YFe2Ge2 (yttrium iron germanide) [I4/mmm] (+1.5% biaxial strain in the (001) plane) was studied in MVS, where its calculated band gap equals 0.00 eV. Experimentally, unstrained YFe2Ge2 (ThCr2Si2 type, I4/mmm) has a band gap of 0 eV (a metal, no gap).
SnHgAu2S2Te2 [Fmm2] was studied in PET-MAD-S 1.6 (machine-learned potential), where its volume equals 28.5 Å³ per atom.